Simulation summary

MgAgAs-type PtTiGe, substitutional Na impurity at the Ge site, site fraction 1/8 by PBEsol+SOC (remark: doubtful) → net spin magnetisation per cell 1.024 Bohr magnetons
AlCuNi2 in R-3m, substitutional Si impurity at the Al site, dopant: Si, 25% by PBEsol (remark: doubtful) → net spin magnetisation per cell 1.127 Bohr magnetons, largest local spin magnetic moment μ_spin 0.287 Bohr magnetons
alpha-arsenic telluride, substitutional vanadium impurity at the Te site (site 1 of 3), dopant: V, 16.7% by rVV10 (remark: doubtful: the moment doesn't fit the electron count, so bands are partly filled on this k-mesh) → net spin magnetisation per cell 1.362 Bohr magnetons, largest local spin magnetic moment μ_spin 1.319 Bohr magnetons
Cr4FeMgO8 in Imm2, neutral vacant Cr site (site 2 of 2), simulation box of 28 atoms by PBEsol (remark: doubtful: the smearing may have much effect on the result) → net spin magnetisation per cell 11.71 Bohr magnetons
W3MoS5Te3 in P3m1, Sc substituting for W (site 1 of 3), 1 in 9 by r²SCAN+rVV10 (remark: doubtful: the moment doesn't fit the electron count, so bands are partly filled on this k-mesh) → net spin magnetisation per cell 1.847 Bohr magnetons, largest local spin magnetic moment μ_spin 0.317 Bohr magnetons
Bi2Se3 in R-3c, Sn substituting for Bi, 1 in 12 by r²SCAN+rVV10 (remark: doubtful: the moment doesn't fit the electron count, so bands are partly filled on this k-mesh) → net spin magnetisation per cell 0.556 Bohr magnetons, largest local spin magnetic moment μ_spin 0.101 Bohr magnetons
chalcopyrite copper indium telluride, substitutional Mn impurity at the Cu site, site fraction 1/10 by PBEsol (remark: doubtful: the moment doesn't fit the electron count, so bands are partly filled on this k-mesh) → net spin magnetisation per cell 4.558 Bohr magnetons, largest local spin magnetic moment μ_spin 4.093 Bohr magnetons
CsPbBr3 (cesium lead bromide) in R-3c, substitutional Bi impurity at the Pb site, site fraction 1/6 by r²SCAN (remark: doubtful) → net spin magnetisation per cell 0.333 Bohr magnetons, largest local spin magnetic moment μ_spin 0.111 Bohr magnetons
Zn2SiO5 in Imm2, substitutional Ga impurity at the Si site, site fraction 1/4 by r²SCAN → net spin magnetisation per cell 1 Bohr magnetons, largest local spin magnetic moment μ_spin 0.195 Bohr magnetons
W3MoS4Se2Te2 in P3m1, P substituting for S (site 4 of 4), 1 in 16 by r²SCAN0 (remark: doubtful) → net spin magnetisation per cell 0.500 Bohr magnetons, largest local spin magnetic moment μ_spin 0.074 Bohr magnetons
Ga5N2PAs2 in Cm, neutral vacant As site (site 2 of 2), simulation box of 30 atoms by r²SCAN+D3(BJ) (remark: doubtful: the moment doesn't fit the electron count, so bands are partly filled on this k-mesh) → net spin magnetisation per cell 0.812 Bohr magnetons, largest local spin magnetic moment μ_spin 0.148 Bohr magnetons
Ir3Cr in P6_3/mmc, neutral vacant Cr site, simulation box of 24 atoms by r²SCAN+rVV10 (remark: doubtful) → net spin magnetisation per cell 4.427 Bohr magnetons
Ti3Hf2N4 in P-3m1, substitutional Mn impurity at the Ti site (3-fold site), site fraction 1/12 by r²SCAN (remark: doubtful) → net spin magnetisation per cell 1.808 Bohr magnetons
Al5InP6 in C222, neutral vacant Al site (site 3 of 3), simulation box of 24 atoms by revTPSS → net spin magnetisation per cell 0.976 Bohr magnetons, largest local spin magnetic moment μ_spin 0.141 Bohr magnetons
trigonal antimony triiodide, substitutional Te impurity at the I site, site fraction 1/24 by r²SCAN+D3(BJ) → net spin magnetisation per cell 0.998 Bohr magnetons, largest local spin magnetic moment μ_spin 0.426 Bohr magnetons
Al2Ag2S3Se in C2, substitutional P impurity at the S site (site 1 of 2), site fraction 1/12 by r²SCAN → net spin magnetisation per cell 1 Bohr magnetons, largest local spin magnetic moment μ_spin 0.293 Bohr magnetons
2H-CuScO2 in P6_3/mmc, substitutional Mo impurity at the Sc site, site fraction 1/8 by PBEsol → net spin magnetisation per cell 3 Bohr magnetons, largest local spin magnetic moment μ_spin 1.765 Bohr magnetons
γ-Ta2Ba4O9 in P6_3/m, substitutional Ir impurity at the Ta site, site fraction 1/4 by optB88-vdW → net spin magnetisation per cell 2 Bohr magnetons, largest local spin magnetic moment μ_spin 1.026 Bohr magnetons
TiBaF5 in C2/c, neutral vacant F site (site 1 of 3), simulation box of 42 atoms by PBEsol+U → net spin magnetisation per cell 7 Bohr magnetons, largest local spin magnetic moment μ_spin 1.283 Bohr magnetons
Cu3SrO4 in Cmmm, neutral vacant Sr site, simulation box of 32 atoms by r²SCAN+D3(BJ) (remark: doubtful) → net spin magnetisation per cell 2 Bohr magnetons, largest local spin magnetic moment μ_spin 0.533 Bohr magnetons
Sn4VS5Se5 in P3m1, neutral Li interstitial defect, simulation box of 45 atoms by HSE06+D3(BJ) (remark: doubtful: the cells may differ in a second way, such as a distortion that only some of them made, so their differences needn't come from the stated change) → net spin magnetisation per cell 3.516 Bohr magnetons, largest local spin magnetic moment μ_spin 1.830 Bohr magnetons
NbCrCa2O6 in P2_1/c, neutral vacant Cr site, simulation box of 40 atoms by r²SCAN+rVV10 (remark: not the ground state) → net spin magnetisation per cell 6 Bohr magnetons, largest local spin magnetic moment μ_spin 1.798 Bohr magnetons
LiCO2 in P2_1/c, substitutional N impurity at the C site, site fraction 1/8 by TASK → net spin magnetisation per cell 0.999 Bohr magnetons, largest local spin magnetic moment μ_spin 0.306 Bohr magnetons
Ge9Si5 in Cm, neutral vacant Si site (site 4 of 5), simulation box of 42 atoms by r²SCAN (remark: doubtful: the moment doesn't fit the electron count, so bands are partly filled on this k-mesh) → net spin magnetisation per cell 1.066 Bohr magnetons, largest local spin magnetic moment μ_spin 0.156 Bohr magnetons
MoInO4F in C2/m, substitutional P impurity at the O site (site 3 of 3), site fraction 1/16 by rMS-RPBEl → net spin magnetisation per cell 1 Bohr magnetons, largest local spin magnetic moment μ_spin 0.341 Bohr magnetons
ScAsS3 in Pnma, substitutional Sn impurity at the As site, site fraction 1/8 by rVV10 (remark: doubtful: the moment doesn't fit the electron count, so bands are partly filled on this k-mesh) → net spin magnetisation per cell 0.533 Bohr magnetons, largest local spin magnetic moment μ_spin 0.083 Bohr magnetons
tetragonal strontium molybdate, substitutional Gd impurity at the Sr site, site fraction 1/4 by r²SCAN → net spin magnetisation per cell 8 Bohr magnetons, largest local spin magnetic moment μ_spin 6.967 Bohr magnetons
SnCdSc2O6 in R3, substitutional Ti impurity at the Sc site (site 2 of 2), site fraction 1/8 by PBEsol+U → net spin magnetisation per cell 0.926 Bohr magnetons, largest local spin magnetic moment μ_spin 0.800 Bohr magnetons
AgAlO2 in Pna21, Cu substituting for Al, 1 in 8 by PBEsol → net spin magnetisation per cell 2 Bohr magnetons, largest local spin magnetic moment μ_spin 0.740 Bohr magnetons
ScYN2 in R3m, neutral vacant Sc site (site 2 of 4), simulation box of 48 atoms by r²SCANh (remark: doubtful) → net spin magnetisation per cell 1 Bohr magnetons
Co5Nb4Sb5 in I-4, substitutional Ti impurity at the Nb site, site fraction 1/8 by PBEsol (remark: doubtful) → net spin magnetisation per cell 0.300 Bohr magnetons, largest local spin magnetic moment μ_spin 0.032 Bohr magnetons
Ga3In3P2As4 in P3m1, neutral vacant In site (next to 1 As and 3 P), simulation box of 48 atoms by LDA (remark: doubtful) → net spin magnetisation per cell 0.924 Bohr magnetons